{"formula": "amorphous InGaZnO4 of low density (4.75 g/cm³)", "case": "metal with a share of the trapped electrons at an O vacancy (charge 0)", "xc": "HSE06 on r²SCAN geometries", "remark": "such values missed their lab check, which had only other elements; a learned potential made the glass; some sites aren't minima in HSE06; some sites include a lasting rearrangement of the glass", "32-site mean of the magnitude of C_Q = eQV_zz/h for In-115 where the atom in question is In [MHz]": 273, "smallest ¹¹⁵In NMR quadrupolar coupling magnitude C_Q among 32 sites where the atom in question is indium [MHz]": 123, "upper end of the range of ¹¹⁵In C_Q magnitudes at 32 indium sites [MHz]": 471, "¹¹⁵In C_Q magnitude std. dev. (1σ, 32 In sites) [MHz]": 95, "¹¹⁵In C_Q magnitude (mean of the 15 sites with 3 O neighbors) [MHz]": 311, "¹¹⁵In C_Q magnitude (mean of the 15 sites with 4 O neighbors) [MHz]": 236}